Within r2SCAN+D3(BJ)-ATM, C4H6N2Se4 (P-1) (at 1 GPa) is found to have a volume of 12.7 Å³/atom.